DFT results

formula & system & functional & remark & ZPE [eV] \\
\hline
gaseous Mo(SiMe3)F5⁻ & doublet, in loosely held pieces, anion of: pentafluoro(trimethylsilyl)molybdenum & ωB97X-D3(BJ) & lacks the spin-orbit correction & 3.311 \\